Calculated properties

Y2Zr2O2N2I3F (P21/m)
functional: r2SCAN+rVV10
magnetization M: 0.00 μ_B/atom

FeBSe3 (C2/m)
functional: r2SCAN
magnetization M: 0.00 μ_B/atom

barium niobium oxide Ba2Nb2O5 (Cmcm)
functional: r2SCAN
cell volume per atom: 15.2 A^3/atom

Mn4Co4BeAl5 intermetallic (Cmmm)
functional: r2SCAN
crystal density: 5.91 g/cm3
E_coh per atom: 4.13 eV/atom
Fermi-level density of states: 0.341 per eV per atom

iron boride Fe5B3 (I4/mcm)
functional: r2SCAN
theoretical electronic band gap: 0.00 eV

lithium nickel boride LiNiB6 (Cmce), without spin polarization
functional: r2SCAN
crystal density: 3.37 g/cm3
E_coh per atom: 5.40 eV/atom

Al7Te10 (R32), (12-32) surface
functional: r2SCAN+rVV10
remark: perhaps lowered by a distortion
E_surf: 0.50 J m⁻²

K3AlGe2Ta4O17 (C2/m)
functional: r2SCAN
bulk modulus B: 210 GPa

Co2Ga3 intermetallic (I4/mmm)
functional: r2SCAN
cell volume per atom: 13.8 A^3/atom

LiMnAl2 intermetallic (Fm-3m), (210) facet
functional: r2SCAN
E_surf: 1.35 J m⁻²

ScAsO4 (I41/a)
functional: r2SCAN
theoretical electronic band gap: 4.18 eV

VCu2Au intermetallic (P63/mmc)
functional: r2SCAN
magnetization M: 0.00 μ_B/atom